Formula & Case & Functional & Remark & Result \\
\hline
aqueous cleavage of the Si-H bond of Si(SiH3)(NH2)(OH)-H (a cluster model of silicon with nitrogen) by F⁻ & microsolvated by 3 extra waters, 1 mol/L etchant, associative route & ωB97M-V/SMD//B3LYP-D4 & this method missed its lab check & Gibbs free energy of the third intermediate (adduct) relative to the separated reactants at 25 °C 18.7 kJ mol⁻¹; G$_{rel}$ of the 4th TS (Si–H bond-breaking step, 25 °C, separated reactants as reference) 64.6 kJ mol⁻¹; Gibbs energy of the fourth intermediate relative to the separated reactants (with the bond broken and a new group on the center, 25 °C) 30.7 kJ/mol; Gibbs energy change from the isolated reactants to the fifth transition state (H transfer) at 25 °C 34.4 kJ mol⁻¹; ΔG of the product complex vs. separated reactants (25 °C) -64.0 kJ mol⁻¹ \\
hydrolytic cleavage of the silicon–oxygen bond of the SiO$_{2}$ model compound Si(OH)F$_{2}$-OSiH$_{3}$ facilitated by aqueous HF & microsolvated by 3 extra waters, 1 mol/L etchant, associative route & r2SCAN-D4/SMD//B3LYP-D4 & this method missed its lab check & Gibbs free energy of the third intermediate (adduct) relative to the separated reactants at 25 °C 44.2 kJ mol⁻¹; G$_{rel}$ of the 4th TS (Si–O bond-breaking step, 25 °C, separated reactants as reference) 47.3 kJ mol⁻¹; ΔG of the product complex vs. separated reactants (25 °C) 19.4 kJ mol⁻¹ \\